Task: estimate the r2SCAN+D3(BJ) result for Ru4SeCl9Br2 [Cm, no. 8] (dopants on nearby sites).
Answer: shortest Se–Se distance 3.429 Å

Q: What does HSE06 give for Li2H2Zn2C2SeO7 [Pm, no. 6] (middle pair)?
A: The shortest Se–Se distance is 3.426 Å.

Q: What does r2SCAN+rVV10 give for Ge3Bi10Se2Te21 [P3, no. 143] (dopants on nearby sites)?
A: The shortest Se–Se distance is 4.569 Å.

Task: estimate the r2SCAN result for Pd7SeTe8 [P3m1] (close pair).
Answer: shortest Se–Se distance 3.195 Å

Task: estimate the r2SCAN result for Li12Cu3Se2Br13 [P1] (close pair).
Answer: shortest Se–Se distance 2.514 Å